Calculated properties

Within LDA, tetragonal Ni5LiP (space group P4/mmm) (under uniaxial strain of +4.5% in the [110] direction, other dimensions fixed) is found to have a DOS within ~0.2 eV of EF of 1.187 states/eV per atom and a maximum spin magnetic moment on a single atom of 0.000 μB. Within PBEsol, Zr4Co3NiSi4 (space group I-42m) (+0.5% biaxial strain in the (001) plane) is found to have a strain perpendicular to the (001) plane of -0.400 %. Within PET-OMat-S (machine-learned potential), NiPt6In (space group P4/mmm) is found to have a second-order elastic constant C44 of 69.08 GPa, a ν (Hill average) of 0.379, an aggregate compressional wave velocity VP of 3.912 km/s, a transverse acoustic velocity vT in polycrystalline form of 1.729 km/s and a Debye temperature ΘD from the average sound velocity of 232.7 K. cubic Nb2AlMo (space group Fm-3m) was studied in SevenNet-l3i5 (machine-learned potential), where its volume equals 16.8 A^3/atom.